clean (0001) facet of Ru, reaction Hf(MeCp)2Me2 → Hf(MeCp)2Me* + Me* (Hf(MeCp)2Me2 = dimethylbis(methylcyclopentadienyl)hafnium), supercell area 1.57 nm², p_gas = 10 Pa by transition-state theory on optB88-vdW//r2SCAN+rVV10 (remark: r2SCAN+rVV10 missed its lab check on sticking probabilities; a higher saddle may lie on the way; a lower path may exist; other bonds change too; the adsorbed molecule has a nearly broken bond; with estimated vibrations) => log₁₀ of the net reaction rate per surface site (s⁻¹) at 150 °C, side reactions ignored 4.1, log₁₀ of the net reaction rate per surface site (s⁻¹) at 250 °C, side reactions ignored 4.1, log₁₀ of the net reaction rate per surface site (s⁻¹) at 350 °C, side reactions ignored 4.0, log₁₀ of the net reaction rate per surface site (s⁻¹) at 450 °C, side reactions ignored 4.0
β-Si3N4(0001) with 6.0 OH and 6.0 NH per nm², carrying the product of O-H* + MoCp2H2 → O-MoH(C5H5)2* + H2, reaction MoH(C5H5)2* + H2 → MoH2(C5H5)* + CpH, supercell area 1.50 nm², p_gas = 10 Pa by transition-state theory on rev-vdW-DF2//r2SCAN+rVV10 (remark: not checked against measurements; the slab has a lower form; with estimated vibrations) => log₁₀ of the net reaction rate per surface site (s⁻¹) at 150 °C, side reactions ignored -20.9, log₁₀ of the net reaction rate per surface site (s⁻¹) at 250 °C, side reactions ignored -16.5, log₁₀ of the net reaction rate per surface site (s⁻¹) at 350 °C, side reactions ignored -13.4, log₁₀ of the net reaction rate per surface site (s⁻¹) at 450 °C, side reactions ignored -11.3
wurtzite-type CoO(0001) surface with a bridging OH coverage of 5.7 nm⁻² (model of the native oxide of Co), reaction [C4H9O3P]* + MoCl5 → Cl* + [C4H9O3P]MoCl4* at a full inhibitor layer of butylphosphonic acid (bound by BuPO3H2 → PC4H10O3* + H*; 2.8 per nm²), less one molecule per cell,, supercell area 1.40 nm², p_gas = 10 Pa by transition-state theory on r2SCAN+rVV10 (remark: not checked against measurements; a lower path may exist; an electron may have moved between the precursor and the surface; from a constrained structure, not a true saddle; in the adsorbed product the ligand only bridges to the surface; its electronic state is in doubt; the product can fall back, so it assumes a further step that takes 1 s; the reference layer relaxed to a lower form; the top may be a constrained point on the way into the layer; with estimated vibrations) => log₁₀ of the net reaction rate per surface site (s⁻¹) at 250 °C, side reactions ignored -1.6, log₁₀ of the net reaction rate per surface site (s⁻¹) at 400 °C, side reactions ignored -1.1, log₁₀ of the net reaction rate per surface site (s⁻¹) at 550 °C, side reactions ignored -0.8
clean (110) facet of W, reaction [C6H5N]H* + Mo(NMe2)4 → [C6H5N]Mo(NMe2)3* + HNMe2 (Mo(NMe2)4 = tetrakis(dimethylamido)molybdenum) at a full inhibitor layer of aniline (bound by aniline → C6H6N* + ½ H2; 2.7 per nm²), supercell area 1.48 nm², p_gas = 10 Pa by transition-state theory on r2SCAN+rVV10 (remark: not checked against measurements; with estimated vibrations) => log₁₀ of the net reaction rate per surface site (s⁻¹) at 150 °C, side reactions ignored -12.2, log₁₀ of the net reaction rate per surface site (s⁻¹) at 250 °C, side reactions ignored -11.1, log₁₀ of the net reaction rate per surface site (s⁻¹) at 350 °C, side reactions ignored -10.3
disordered RuO2 layer on Ru(0001), with 3.8 OH per nm² (a model of ruthenium's native oxide), reaction O-H* + Ru(EtCp)2 → O-Ru(EtCp)* + EtCpH (Ru(EtCp)2 = bis(ethylcyclopentadienyl)ruthenium) at a full inhibitor layer of butanethiol (bound by BuSH + OH* → C4H9S* + H2O; 3.8 per nm²), less one molecule per cell,, 1.57 nm² cell, gas at 10 Pa by transition-state theory on rev-vdW-DF2//r2SCAN+rVV10 (remark: not checked against measurements; a spectator ligand has slipped on or left its metal; an unconfirmed saddle; its electronic state is in doubt; one patch of a glass that a learned potential made; the reference layer relaxed to a lower form; with estimated vibrations) => log₁₀ of the net reaction rate per surface site (s⁻¹) at 150 °C, side reactions ignored -35.4, log₁₀ of the net reaction rate per surface site (s⁻¹) at 250 °C, side reactions ignored -29.0, log₁₀ of the net reaction rate per surface site (s⁻¹) at 350 °C, side reactions ignored -24.6
clean (111) facet of Cu, reaction [C4H9S]* + RuCpEt(CO)2 → Et* + [C4H9S]Ru(C5H5)(CO)2 (RuCpEt(CO)2 = dicarbonyl(cyclopentadienyl)(ethyl)ruthenium) at a full inhibitor layer of butanethiol (bound by BuSH → C4H9S* + ½ H2; 6.1 per nm²), supercell area 1.48 nm², p_gas = 10 Pa by transition-state theory on optB88-vdW//r2SCAN+rVV10 (remark: not checked against measurements; a surface atom is drawn up, over an unknown barrier; an inhibitor lifts off the surface, over an unknown barrier; from a constrained structure, not a true saddle; the final products' energy is unknown; with estimated vibrations) => log₁₀ of the net reaction rate per surface site (s⁻¹) at 150 °C, side reactions ignored -50.0, log₁₀ of the net reaction rate per surface site (s⁻¹) at 250 °C, side reactions ignored -40.8, log₁₀ of the net reaction rate per surface site (s⁻¹) at 350 °C, side reactions ignored -34.5
amorphous HfO2 with 6.7×10¹⁴ OH/cm², reaction O-H* + Ge2H6 → O-GeH3* + GeH4, supercell area 1.19 nm², p_gas = 10 Pa by transition-state theory on r2SCAN+rVV10 (remark: this method missed its lab check on sticking probabilities; a higher saddle may lie on the way; an approximate top, which may be no true saddle; one patch of a glass that a learned potential made) => log₁₀ of the net reaction rate per surface site (s⁻¹) at 150 °C, side reactions ignored -6.1, log₁₀ of the net reaction rate per surface site (s⁻¹) at 250 °C, side reactions ignored -5.1, log₁₀ of the net reaction rate per surface site (s⁻¹) at 350 °C, side reactions ignored -4.3, log₁₀ of the net reaction rate per surface site (s⁻¹) at 450 °C, side reactions ignored -3.8
bare TiN(100) slab, reaction RuO4 → RuO3* + O* at a full inhibitor layer of acetic acid (bound by AcOH → C2H3O2* + ½ H2; 5.6 per nm²), less one molecule per cell,, supercell area 1.78 nm², p_gas = 10 Pa by transition-state theory on rev-vdW-DF2//r2SCAN+rVV10 (remark: not checked against measurements; an unconfirmed saddle; its electronic state is in doubt; the product can fall back, so it assumes a further step that takes 1 s; with estimated vibrations) => log₁₀ of the net reaction rate per surface site (s⁻¹) at 150 °C, side reactions ignored -7.3, log₁₀ of the net reaction rate per surface site (s⁻¹) at 250 °C, side reactions ignored -5.8, log₁₀ of the net reaction rate per surface site (s⁻¹) at 350 °C, side reactions ignored -4.7
amorphous MoO3, OH coverage 4.1 nm⁻² (native MoOx model), reaction Ru(EtCp)2 → C14H17Ru* + H* (by C-H scission; Ru(EtCp)2 = bis(ethylcyclopentadienyl)ruthenium) at a full inhibitor layer of butanethiol (bound by BuSH + OH* → C4H9S* + H2O; 4.1 per nm²), supercell area 1.46 nm², p_gas = 10 Pa by transition-state theory on optB88-vdW//r2SCAN+rVV10 (remark: not checked against measurements; a higher saddle may lie on the way; a surface atom is drawn up, over an unknown barrier; from a constrained structure, not a true saddle; its electronic state is in doubt; one patch of a glass that a learned potential made; the product can fall back, so it assumes a further step that takes 1 s; with estimated vibrations) => log₁₀ of the net reaction rate per surface site (s⁻¹) at 150 °C, side reactions ignored -21.1, log₁₀ of the net reaction rate per surface site (s⁻¹) at 250 °C, side reactions ignored -19.7, log₁₀ of the net reaction rate per surface site (s⁻¹) at 350 °C, side reactions ignored -18.8
amorphous WO3 with 4.1 OH per nm² (a model of tungsten's native oxide), reaction O-H* + MoO2Cl2 → O-MoO2Cl* + HCl at a full inhibitor layer of 3-hexyne (bound by hexyne + H* → C6H11*; 2.7 per nm²), less one molecule per cell,, 1.46 nm² cell, gas at 10 Pa by transition-state theory on optB88-vdW//r2SCAN+rVV10 (remark: not checked against measurements; one patch of a glass that a learned potential made; the top may be a constrained point on the way into the layer; with estimated vibrations) => log₁₀ of the net reaction rate per surface site (s⁻¹) at 250 °C, side reactions ignored 1.4, log₁₀ of the net reaction rate per surface site (s⁻¹) at 400 °C, side reactions ignored 1.0, log₁₀ of the net reaction rate per surface site (s⁻¹) at 550 °C, side reactions ignored 0.7
amorphous Al2O3 with 7.2×10¹⁴ OH/cm², reaction O-H* + HfCl4 → O-HfCl3* + HCl at a full inhibitor layer of bis(dimethylamino)dimethylsilane (bound by SiMe2(NMe2)2 + H* → SiC4H12N* + C2H7N; 1.8 per nm²), supercell area 1.11 nm², p_gas = 10 Pa by transition-state theory on HSE06-D3(BJ)//r2SCAN+rVV10 (remark: not checked against measurements; a lower path may exist; from a constrained structure, not a true saddle; one patch of a glass that a learned potential made; the separated products may be too high; the slab has a lower form; the top may be a constrained point on the way into the layer; with estimated vibrations) => log₁₀ of the net reaction rate per surface site (s⁻¹) at 150 °C, side reactions ignored -1.7, log₁₀ of the net reaction rate per surface site (s⁻¹) at 250 °C, side reactions ignored 1.0
clean (110) facet of Mo, reaction MoO2Cl2 → MoO2Cl2* (between the inhibitors) at a full inhibitor layer of 1-octanethiol (bound by OctSH → C8H17S* + ½ H2; 5.9 per nm²), less one molecule per cell,, supercell area 1.54 nm², p_gas = 10 Pa by transition-state theory on optB88-vdW//r2SCAN+rVV10 (remark: not checked against measurements; from a constrained structure, not a true saddle; the reference layer relaxed to a lower form; the top may be a constrained point on the way into the layer; with estimated vibrations) => log₁₀ of the net reaction rate per surface site (s⁻¹) at 250 °C, side reactions ignored 1.5, log₁₀ of the net reaction rate per surface site (s⁻¹) at 400 °C, side reactions ignored 1.1, log₁₀ of the net reaction rate per surface site (s⁻¹) at 550 °C, side reactions ignored 0.8